* CdO$_{3}$Zn$_{2}$ (Cmc2$_{1}$): GGA-PBE (remark: without LO-TO splitting) maximum zone-center phonon frequency (no LO-TO splitting) 497 cm⁻¹
* NbTi2HfO8 (Imm2, orthorhombic): r²SCAN formation energy from the elements -3.35 eV/atom
* BaO$_{6}$SnSrZr (F$\bar{4}$3m), biaxially strained by -1.2% in the (001) plane: rigid-ion Morse (force field) E$_{strained}$ − E$_{unstrained}$ 4.769 meV/atom, mean in-plane stress σ$_{∥}$ (positive = tensile) -4.619 GPa
* HfO$_{2}$ (P4$_{2}$/nmc): GGA-PBEsol frequency of the lowest Γ-point optical mode (negative values denote imaginary frequencies) 92.94 cm⁻¹